Computed values

1. MgTiAu4 [P4/mmm], (110) surface, 4.8 Å film: DFT (PBEsol) E_vac − E_F 4.60 eV
2. monoclinic TcCl3 [C2/m, #12], two-dimensional (2D) nanosheet, 3L: DFT-LDA E_vac − E_F 5.45 eV
3. tetragonal Sc4ZrCu5(101) slab [P4/mmm, #123], 12.6 Å thin film: hybrid DFT (HSE06) E_vac − E_F 3.53 eV
4. tetragonal CeSi2(110) slab [I41/amd, #141], 5.7 Å thin film: DFT (PBEsol) E_vac − E_F 3.66 eV
5. tetragonal MgRh2Al(110) slab [P4/mmm, #123], 4.2 Å thin film: hybrid DFT (HSE06) E_vac − E_F 4.25 eV
6. orthorhombic VWAsP(010) slab [Pmn21, #31], 11.4 Å thin film: r²SCAN+SOC E_vac − E_F 4.86 eV
7. La2Rh2Zn [C2/c], (001) surface, 11.5 Å film: r²SCAN+D3(BJ) E_vac − E_F 3.41 eV
8. hexagonal LaPdIn(10-10) slab [P-62m, #189], 6.6 Å thin film: r²SCAN+SOC E_vac − E_F 2.58 eV
9. tetragonal TiHfCN(110) slab [P4/mmm, #123], 8.8 Å thin film: DFT (PBEsol) E_vac − E_F 3.18 eV
10. Np2Ni2In [P4/mbm], (100) surface, 10.5 Å film: hybrid DFT (HSE06) (remark: not the ground state) E_vac − E_F 3.08 eV
11. BaSr2RhO5 [Immm], (010) surface, 8.9 Å film: DFT (r2SCAN) E_vac − E_F 3.78 eV
12. Sc4TiIn5 [P4/mmm], (101) surface, 9.3 Å film: SOGGA (remark: doubtful) E_vac − E_F 3.57 eV
13. Y2ZrZn3 [P-3m1], (10-10) surface, 8.4 Å film: DFT (PBEsol) E_vac − E_F 3.13 eV
14. tetragonal Pt4AuCu(101) slab [P4/mmm, #123], 10.7 Å thin film: r²SCAN+SOC E_vac − E_F 5.18 eV
15. GdPdIn [P-62m], (10-10) surface, 6.6 Å film: PBEsol+SOC E_vac − E_F 3.10 eV
16. monoclinic W5Mo7(100) slab [C2/m, #12], 6.7 Å thin film: DFT (PBEsol) E_vac − E_F 4.88 eV